Within r2SCAN+rVV10, the reaction O-H* + Hf(NO3)4 → O-Hf(NO3)3* + HNO3 on TiN(111), with a full layer of O in the places of the next N, and H on one O in three (0.93 nm² cell) (remark: this method missed its lab check on barriers; a lower path may exist; includes a rearrangement of the surface) is found to have an energy barrier with respect to the adsorbed state of 1.24 eV.
Within HSE06 ΔSCF on r2SCAN+rVV10 geometries, a C atom (bonded to 3 C and Ga; one of 3 alike) of gaseous tris(tert-butyl)gallium (Ga(tBu)3) (isolated gas-phase molecule) (remark: its lab check passed, but lacked some of these elements) is found to have a C 1s XPS binding energy on the vacuum scale with single-line experimental calibration of 289.57 eV and a carbon 1s core-electron binding energy shift (ΔCEBE) from C bonded to 4 H in gaseous CH4 of -1.27 eV.
Within RPBE//rev-vdW-DF2, the reaction of adsorbed MoNI3 with adsorbed H to produce adsorbed MoNI2 and HI on the Mo/N-terminated (001) surface of β-Mo2N (remark: the program warned about an electronic state; the barrier may be far too high, as the path may not begin at the reactant's lowest pose; no saddle, and the path may rise further) is found to have an energy of the highest point on the proposed path relative to the reactants adsorbed separately of 2.75 eV.
Within PBEsol on r2SCAN+rVV10 geometries, Hf-substituted perovskite SrTiO3 (1 Hf on Ti sites per 4 formula units) ((001) layer strained to match SrMoO3 in plane, space group P1, pseudocubic setting with a ≤ b) (remark: not checked against measurements; for one orientation of the dopants) is found to have a mean Born dynamical charge of titanium in the a direction of 6.41 e, an average Born effective charge of Ti along the b axis of 6.42 e, a site-averaged BEC of Ti along c of 6.37 e, a mean Born dynamical charge of oxygen in the a direction of -2.98 e, an average Born effective charge of O along the b axis of -2.98 e and a site-averaged BEC of O along c of -2.99 e.
Within r2SCAN+rVV10, B-doped wurtzite AlN with B on 8.33% of cation sites ((0001) film, ε_xx = ε_yy = -1%, single SQS cell (Al44B4N48), single ferroelectric domain) (remark: not checked against measurements) is found to have an elastic stiffness coefficient c11 (Voigt notation) of 446 GPa, an elastic stiffness coefficient c12 (Voigt notation) of 160 GPa, an elastic stiffness coefficient c13 (Voigt notation) of 114 GPa, an elastic stiffness coefficient c33 (Voigt notation) of 423 GPa and an elastic stiffness coefficient c44 (Voigt notation) of 124 GPa.
Within DFT-PBEsol, randomly distributed substitutional H on N sites in ZrN (Fm-3m, #225) (c = 5.8/100 per lattice site, or 12% relative to N sites only) is found to have a N(E_F) of 0.33 states/(eV atom).
N2O adsorbed on Ru(0001) precovered with 1.3 dmpd per nm² (1.59 nm² cell, dmpd: 2,4-dimethylpentadienyl) was studied in RPBE//rev-vdW-DF2 (remark: the same calculation in rev-vdW-DF2 missed its lab check on clean surfaces), where its adsorbate binding energy (negative = attractive) equals -0.41 eV.
antiparallel bilayer HfSe2 halfway between the AbC AcB and AbC BaC stackings (atomic planes listed from the bottom, A/B/C for anions and a/b/c for cations) was studied in rev-vdW-DF2 (remark: not checked against measurements; sensitive to the choice of valence shells), where its total energy minus that of the AbC AcB-stacked structure equals 13.09 meV per unit cell and its van der Waals gap (distance between facing atomic planes) equals 3.202 Å.
Within PBEsol ΔSCF on HSE06 geometries, an O atom (bonded to 2 Si at 1.61 to 1.66 Å with an angle of 148°; 3.4 Å from the defect's centre; 1.3 Å into the amorphous SiO2 from the interface) at a Si dangling bond (backed by three Si, a model of the Pb1 centre) (charge -1; 0.9 Å into the Si from the interface) in a stack of structural model 2 of SiO2 on (001)-oriented Si (remark: atoms' shifts narrowly missed their lab check; one small model of the interface) is found to have an O 1s core-level shift (CLS) referenced to the same atom in the defect-free cell of -0.65 eV, an initial-state O 1s binding energy shift relative to the same atom in the defect-free structure of -0.60 eV and a final-state relaxation contribution to the O 1s BE shift vs. the same atom with no defect of -0.05 eV.
Within PBEsol ΔSCF on r2SCAN+rVV10 geometries, a Cl atom (bonded to Si of the surface) of reacted SiCl4 (split into Cl3Si (on O) and Cl (on Si)) on CH3-functionalized a-SiO2 with 4.1 Si-CH3 sites per nm² (at a coverage of 0.69/nm²) (remark: not checked against measurements; one small patch, and a learned potential made the glass; other products may be lower) is found to have a Cl 2p3/2 core-level shift (CLS) from the line of Cl bound to Si in gas-phase SiCl4 of -1.53 eV.
Within LC-ωPBE + transition-state theory with a kT/h prefactor, N_2O≡Si dangling bond near the Si(001)/Si2N2O interface (3.5 Å into the amorphous Si2N2O from interface 1, total charge 0, reaction: Si• + HF → Si-F + H) (remark: one path at one site in one model; the released atom ends up bonded, not free; an end point may not be fully relaxed; not checked against measurements) is found to have a common logarithm of the forward rate coefficient in s⁻¹, with zero-point correction, at 125 °C of 2.5, a common logarithm of the forward rate coefficient in s⁻¹, with zero-point correction, at 400 °C of 7.0, a log10 of the ZPE-corrected reverse rate constant in s⁻¹ at 125 °C of -5.2 and a log10 of the ZPE-corrected reverse rate constant in s⁻¹ at 400 °C of 2.4.
Within B2GP-PLYP-D3(BJ)//ωB97X-D3(BJ), the gas-phase dissociative electron attachment e⁻ + ZnCpMe → ZnMe + Cp⁻ (remark: not checked against measurements) is found to have a 0 K thermochemical limit for the reaction of 1.26 eV.
Within r2SCAN on HSE06 geometries, the As_Si-N_i associate in 4H-SiC (4H polytype, charge +1, spin 1/2, on the quasi-cubic site of Si, about C1 symmetry, nucleus: C with 4 Si at 1.85 to 1.90 Å, 2.76 Å from the atom with the most spin) is found to have a spin density integrated over the atom's Voronoi cell of 0.025 electrons.
perovskite CaTiO3 with 6 Sn for Ti in 8 formula units (one quasi-random cell, stress-free, space group P21, pseudocubic axes a ≤ b ≤ c) was studied in DFT-PBEsol (remark: not checked against measurements; includes local shifts around the defects), where its average polar displacement of Ti along a equals 0.000 Å, its avg. Ti polar shift ∥ b equals 0.106 Å, its average Ti polar off-centering along c equals 0.000 Å and its ionic polarization P_ion (nominal charges) equals 5.1 μC/cm2.
Within HSE06-D3(BJ)//r2SCAN+rVV10, the reaction Al(CH3)3(g) + H* → Al(CH3)2* + CH4(g) (exchange with a surface group; the molecule's C atom bonds to the surface group's H atom, and the rest of the molecule stays on the surface) at a surface Al atom on H-passivated AlN(0001) (0.75 ML H coverage, 1.00 nm² surface cell) (remark: not checked against measurements; other bonds change too) is found to have an activation barrier from the start of the path of 1.95 eV, a transition-state energy relative to the separated reactants of -0.26 eV and a backward barrier from the adsorbed products of 2.01 eV.
Within rev-vdW-DF2//r2SCAN+rVV10, NiCp2 adsorbed on bare Si(100), with buckled dimers (p(2×2)) (non-dissociative adsorption, θ = 0.85 nm⁻²) (remark: the same calculation in r2SCAN+rVV10 missed its lab check; partly dissociated, with a bond stretched by over 18%) is found to have an electronic adsorption energy ΔE_ads, exothermic negative of -2.66 eV.
Co-doped, O-deficient tetragonal HfO2 (P42/nmc) with Co on 6.25% of cation sites and compensating vacancies on 3.12% of O sites (fully relaxed, single Hf30Co2O62 SQS) was studied in DFT-HSE06 (remark: not checked against measurements; the tetragonal cell is distorted, and is tetragonal only on average), where its one third of the trace of the optical dielectric tensor equals 4.37.
Within LAK + Landauer transport, the Pd3Si-terminated Fe2P-type Pd2Si(0001) / 7 atomic planes of N-terminated rock-salt TiN(111) / Pd3Si-terminated Fe2P-type Pd2Si(0001) junction (bottom-up layer order, 3:13:3 surface meshes in the common cell, largest strain 2.6%, in-plane misorientation of close-packed rows 7° between layers 1 and 2 and 7° between layers 2 and 3, twinned electrodes) (remark: the same calculation in r2SCAN missed its lab check on sharp joins of pure metals; an idealized interface) is found to have a specific resistance of 7.43 fΩ m², a ⟨R⟩, average electron reflection probability of 78.5 % and a Landauer conductance per unit cross-sectional area of 0.1056 ×10¹⁵ S/m².
Within r2SCAN on r2SCAN+rVV10 geometries, intact adsorbed MoF6 on bare Rh(111) (coverage 1.01 per nm²) is found to have an electron work function (EWF) with adsorbate of 6.34 eV.
Within RPBE, Si3N4 (P63/m, #176) (structure type: β-Si3N4, uniaxial loading ⊥ (0001), zero lateral strain) is found to have a true tensile stress at 1.2% strain of 5.92 GPa, a true tensile stress at 3% strain of 13.9 GPa, a true tensile stress at 6% strain of 25.5 GPa, a true tensile stress at 9% strain of 34.7 GPa, a true tensile stress at 12% strain of 41.8 GPa and a true tensile stress at 15% strain of 47.0 GPa.
zinc blende AlN with Ca on 12.5% of the cation sites and Si on 12.5% of the cation sites (stress-free, one quasi-random Al36Ca6Si6N48 cell) was studied in DFT-PBEsol (remark: not checked against measurements), where its relative energy (wurtzite phase = 0) equals 25.9 meV per formula unit.
gaseous Rh(NH2)(chd)⁺ (doublet, cation of: amido(1,3-cyclohexadiene)rhodium) was studied in ωB97X-D3(BJ), where its Hirshfeld charge on Rh equals 0.51 e, its net charge on the amido ligand from Hirshfeld population analysis equals 0.04 e, its Hirshfeld charge on the 1,3-cyclohexadiene ligand equals 0.45 e, its Hirshfeld atomic spin population of rhodium equals 0.48, its Hirshfeld spin population ρ_s(amido) equals 0.47 and its Hirshfeld spin population on the 1,3-cyclohexadiene ligand equals 0.06.
The reaction O-H* + Hf(MeCp)2Me(OMe) → O-Hf(MeCp)2(OMe)* + CH4 (Hf(MeCp)2Me(OMe) = methoxo(methyl)bis(methylcyclopentadienyl)hafnium) at a full inhibitor layer of acetic acid (bound by AcOH + OH* → C2H3O2* + H2O; 6.7 per nm²), less one molecule per cell, on non-crystalline HfO2 with 6.7 surface OH groups per square nanometer (cell footprint 1.19 nm²) was studied in r2SCAN+rVV10 (remark: not checked against measurements; a surface atom is drawn up, over an unknown barrier; one patch of a glass that a learned potential made), where its E(adsorbed products) − E(separated reactants) equals -1.52 eV and its reaction energy to the fully separated products, referenced to the separated reactants equals -1.33 eV.
Within r2SCAN+rVV10//rev-vdW-DF2, the conversion of adsorbed AlH2 and adsorbed CoCl2 into adsorbed AlH2Cl and adsorbed CoCl on Al/Co-terminated CoAl(110) (remark: the same calculation in rev-vdW-DF2 missed its lab check; the energy of spin polarization is rev-vdW-DF2's; may be too high, as its change with spin is borrowed; the saddle is only one stage's, and another may be higher; DFT didn't follow the whole path; the slab's lower magnetic state isn't used) is found to have a ΔE‡ from the separately adsorbed reactants of 0.31 eV.
Within r2SCAN-D4/SMD//B3LYP-D4 with no outer waters, the binding of Cl⁻ to [SnCl2(H2O)4]²⁺ in aqueous solution to form [SnCl3(H2O)3]⁺ and H2O (remark: the same calculation in ωB97M-V/SMD missed its lab check; the method's mean absolute error on like measurements is 8.8 log units) is found to have a log₁₀ K_bind (25 °C) of 18.2.
A free-standing 1.19 nm thick (0001) film of Co (P63/mmc) (6 atomic layers, 300 K, current along [11-20]) was studied in DFT-PBEsol (remark: not checked against measurements; a lower magnetic state may have been missed), where its ballistic conductance per unit width equals 18.5 G₀/nm, its Sharvin conductance per unit area equals 1.20 ×10¹⁵ S/m², its area-normalized ballistic conductance relative to bulk equals 1.08, its conductivity ratio σ/σ_bulk assuming equal, constant relaxation times equals 1.17 and its percentage of ballistic conductance carried by majority-spin electrons equals 43 %.
Interstitial B diffusion in Mo (path: the lowest for long-range travel) was studied in RPBE (remark: the same calculation in PBEsol missed its lab check), where its pressure derivative of the migration barrier, dE_m/dP equals 0.7 Å3, its lowest slope of migration energy vs. tensile biaxial strain in the (110) plane among hop orientations equals -63 meV/%, its highest slope of migration energy vs. tensile biaxial strain in the (110) plane among hop orientations equals 92 meV/%, its lowest (signed) strain coefficient of the migration energy among orientations, under uniaxial tension along [100] equals -74 meV/% and its upper limit over orientations of the slope of hopping barrier versus tensile strain, uniaxial loading along [100] equals 132 meV/%.
The reaction O-H* + MoO2Cl2 → O-MoO2Cl* + HCl on amorphous WO3 with 4.1 OH per nm² (a model of tungsten's native oxide) (1.46 nm² cell, gas at 10 Pa) was studied in transition-state theory on HSE06-D3(BJ)//r2SCAN+rVV10 (remark: not checked against measurements; one patch of a glass that a learned potential made; other bonds change too), where its Arrhenius activation energy for product desorption into the gas phase at 250 °C equals 0.32 eV and its log10 of the rate coefficient for desorption of the gaseous product in s⁻¹ at 250 °C equals 12.8.
Within r2SCAN + SOC + Boltzmann transport with a constant mean free path, Rh2Sb (Pnma) (r2SCAN structure, axes b < a < c) (remark: not checked against measurements) is found to have a transverse orbital magnetoresistance ratio averaged over three axes for field times mean free path of 100 T nm of 2.3 %, a transverse orbital magnetoresistance ratio averaged over three axes for field times mean free path of 1000 T nm of 57 %, a longitudinal orbital magnetoresistance Δρ/ρ at Bℓ = 100 T nm, averaged over three axes of 0.69 % and a longitudinal orbital magnetoresistance Δρ/ρ at Bℓ = 1000 T nm, averaged over three axes of 13 %.
InBr2⁻ formation by gas-phase elimination of atomic H from InHBr2⁻ was studied in ωB97M-V//ωB97X-D3(BJ) (remark: not checked against measurements), where its ΔE_diss(0 K) equals 1.28 eV.
Within r2SCAN-D4//ωB97X-D3(BJ), Mg–Cl bond cleavage on electron attachment to gas-phase MgCl giving Cl⁻ and neutral Mg (remark: not checked against measurements) is found to have a 0 K thermochemical limit for the reaction of -0.04 eV.
Within r2SCAN+rVV10, non-polar orthorhombic HfO2 (space group Pbcn) doped with 6.25 cat.% Bi and charge-balanced by oxygen vacancies on 1.56% of oxygen sites (fully relaxed, single Hf30Bi2O63 SQS) is found to have a CN_eff(Bi) of 5.4, a mean Bi bond length of 2.283 Å, a CN_eff(Hf) of 5.8, a mean Hf bond length of 2.083 Å, a CN_eff(O) of 2.9 and a mean O bond length of 2.089 Å.